Computed values

With GGA-PBEsol, we obtain for NbLaBa₂O₆ (C2/m) (-1% (100) biaxial strain) a longest La bond length in the first coordination shell of 2.394 Å and a perpendicular strain ε⊥ along the (100) normal of 0.732 %. With GGA-PBEsol, we obtain for LaAlO₃ (LAO) (Imma) a longest La bond length in the first coordination shell of 2.911 Å. With GGA-PBEsol, we obtain for MnLaSi₂ (Cmcm) (-3% (100) biaxial strain) a longest La bond length in the first coordination shell of 3.319 Å and a perpendicular strain ε⊥ along the (100) normal of 2.712 %. With GGA-PBE, we obtain for LaF₃ (lanthanum trifluoride) (Pnma) (uniaxially strained by -0.5% along [100]) a longest La bond length in the first coordination shell of 2.572 Å and a mean ε_trans of 0.221 %. Calculations on CuLaSrO₄ (Cmmm) (-1.6% (001) biaxial strain) with r²SCAN yield a longest La bond length in the first coordination shell of 2.756 Å and a perpendicular strain ε⊥ along the (001) normal of 1.516 %. Calculations on V₂La₂O₉ (C2/m) (at 2.5 gigapascals) with GGA-PBEsol yield a longest La bond length in the first coordination shell of 2.612 Å and a volume strain εV of -1.755 %. With GGA-PBE, we obtain for TiLaSi₂ (Pmn2₁) (+0.5% (001) biaxial strain) a longest La bond length in the first coordination shell of 3.202 Å and a perpendicular strain ε⊥ along the (001) normal of -0.322 %. With r²SCAN, we obtain for AuLa (Cmcm) a longest La bond length in the first coordination shell of 3.247 Å. With r²SCAN, we obtain for ZrLaNO₂ (Pmma) (at 10 gigapascals) a longest La bond length in the first coordination shell of 2.407 Å and a volume strain εV of -5.189 %. With GGA-PBEsol, we obtain for LaBN₂ (P1̄) (+1.5% (010) biaxial strain) a longest La bond length in the first coordination shell of 3.027 Å and a perpendicular strain ε⊥ along the (010) normal of -1.269 %. Calculations on LaLuO₃ (lanthanum lutetium oxide) (Pnma) (-0.8% (010) biaxial strain) with GGA-PBEsol yield a longest La bond length in the first coordination shell of 3.053 Å and a perpendicular strain ε⊥ along the (010) normal of 0.831 %. Calculations on AuLaCaSi₃ (Amm2) with r²SCAN yield a longest La bond length in the first coordination shell of 3.314 Å. With GGA-PBE, we obtain for AgLaSTe (P2₁/c) (+1.6% (010) biaxial strain) a longest La bond length in the first coordination shell of 3.017 Å and a perpendicular strain ε⊥ along the (010) normal of -1.322 %. Calculations on La2OSe2 (P21/c) (+1.6% biaxial strain in the (001) plane) with GGA-PBEsol yield a longest La bond length in the first coordination shell of 2.458 Å and a perpendicular strain ε⊥ along the (001) normal of -1.279 %. With GGA-PBEsol, we obtain for Sn₂La₃Ca₃ (Pmmm) (-3% (001) biaxial strain) a longest La bond length in the first coordination shell of 3.576 Å and a perpendicular strain ε⊥ along the (001) normal of 2.041 %. With GGA-PBEsol, we obtain for In₆LaLi (P4/mmm) (uniaxially strained by +1% along [110]) a longest La bond length in the first coordination shell of 3.348 Å. Calculations on Ga₂NiLa (Cmmm) (at 3 gigapascals) with r²SCAN yield a longest La bond length in the first coordination shell of 3.339 Å and a volume strain εV of -3.070 %. Calculations on LiLaPbP2 (Pmmm) with GGA-PBE yield a longest La bond length in the first coordination shell of 3.133 Å. With GGA-PBE, we obtain for Al₃LuLa₂O₉ (Cmmm) (at 5 gigapascals) a longest La bond length in the first coordination shell of 2.760 Å and a volume strain εV of -2.388 %. With GGA-PBEsol, we obtain for TiLa₂CaO₆ (P2₁/c) (uniaxially strained by -1.5% along [010]) a longest La bond length in the first coordination shell of 2.937 Å and a mean ε_trans of 0.515 %. Calculations on Co₁₀LaNd (Pmmm) (-0.5% (100) biaxial strain) with GGA-PBE yield a longest La bond length in the first coordination shell of 3.205 Å and a perpendicular strain ε⊥ along the (100) normal of 0.708 %. Calculations on InRu₆La₂Si₃ (Pmm2) (uniaxially strained by +3% along [001]) with GGA-PBEsol (remark: doubtful) yield a longest La bond length in the first coordination shell of 3.998 Å. Calculations on CuLaRbO₃ (Imm2) (at 4 gigapascals) with GGA-PBEsol yield a longest La bond length in the first coordination shell of 2.688 Å and a volume strain εV of -3.715 %. Calculations on Al₄Pd₃Ag₃La₂ (Amm2) (-2.4% (100) biaxial strain) with GGA-PBE yield a longest La bond length in the first coordination shell of 3.656 Å and a perpendicular strain ε⊥ along the (100) normal of 2.046 %.